Compound, Symmetry, Case, Method, Result, lab value
hexagonal Sc3Al, P6_3/mmc, "(0001) surface, 5.0 Å film", DFT (LDA), work function Φ 3.91 eV, -
AlSb (aluminium antimonide), -, -, HSE03, calculated band gap E_g 1.67 eV, "band gap = 1.62 eV (cubic, 298 K)"
monoclinic Ni2Cu3Al5, Cm, "(010) surface, 6.0 Å film", DFT (r2SCAN), DOS within ~0.2 eV of E_F 0.457 states/eV per atom, -
rhombohedral MgZnGe2O6, R3, "neutral Zn-on-Ge antisite (Zn_Ge) (site 2 of 2), 40-atom cell", DFT (PBEsol), mean outward NN displacement Δr around the defect 0.090 Å; max. displacement of host atoms 0.138 Å, -